{"formula": "ScIrAl intermetallic", "sg": "Pnma, orthorhombic", "xc": "r²SCAN", "atomic volume [Å3/atom]": 17.1}